DFT results

SmP3O9 [C2221]
functional: DFT-HSE06
remark: 4f levels left out
calculated energy band gap: 7.58 eV

Mg$_{3}$BeAl$_{4}$Si$_{4}$C$_{9}$ [Cmcm]
functional: DFT-r2SCAN
ΔH$_{f}$: -0.17 eV per atom

magnesium zirconium fluoride MgZrF$_{6}$ [R$\bar{3}$]
functional: DFT-r2SCAN
average volume per atom: 15.1 Å³/atom

LiCa3ErO5 [No. 5]
functional: DFT-r2SCAN
remark: 4f levels left out
calculated energy band gap: 4.34 eV

K$_{4}$Ge$_{3}$Si$_{20}$ [Pm$\bar{3}$n], dilute limit of P doping
functional: DFT-r2SCAN
dilute heat of solution of P: 0.19 eV
dissolution energy of phosphorus at saturation: 1.45 eV
ΔV per P atom: -9.6 Å³
excess of the dissolution enthalpy at saturation over its element-referenced value: 1.26 eV

titanium molybdenum nitride Ti$_{2}$Mo$_{3}$N$_{6}$ [P6$_{3}$/mcm]
functional: DFT-r2SCAN
bulk modulus: 283 GPa

Ta$_{2}$VO$_{3}$(AsO$_{4}$)$_{3}$ [P2/c]
functional: DFT-HSE06
calculated energy band gap: 3.56 eV

lanthanum molybdenum oxide La$_{8}$Mo$_{7}$O$_{24}$ [P$\bar{1}$]
functional: r²SCAN+U
crystallographic density D$_{x}$: 6.76 g/cc
formation energy ΔE$_{cp}$ relative to the most competing phases: 33 meV/atom

magnesium molybdenum nitride MgMoN$_{2}$ [P$\bar{6}$m2]
functional: DFT-r2SCAN
shear modulus of elasticity: 193 GPa
Young's modulus: 465 GPa

half-Heusler TaFeSb [F-43m]
functional: DFT-r2SCAN
magnetic moment: 0.00 μB per atom

SbSe$_{2}$ [C2/m], $\mathrm{H_{i}}$ defect
functional: the study of a defect (r²SCAN+rVV10, against HSE06's band edges)
defect formation energy at mid-gap under the most favorable growth conditions: 1.05 eV

AuGa$_{15}$As$_{15}$I [Cm]
functional: r²SCANh
ΔH$_{f}$: -0.40 eV per atom

Zr4Pd3CuSn4 [P-43m], neutral Zr vacancy
functional: DFT-r2SCAN
net magnetic moment of the vacancy supercell relative to the pristine supercell: 0.00 Bohr magnetons

GeSi$_{3}$H$_{2}$Br$_{2}$ [Pm]
functional: DFT-HSE06
calculated energy band gap: 2.32 eV

tin tantalum oxide Sn$_{3}$Ta$_{7}$O$_{20}$ [C2/c]
functional: DFT-r2SCAN
crystallographic density D$_{x}$: 8.22 g/cc
atomization energy per atom: 6.80 eV per atom
N(E$_{F}$): 0.136 per eV per atom

MgTiTeO6 [P42nm]
functional: PBE0
calculated energy band gap: 4.47 eV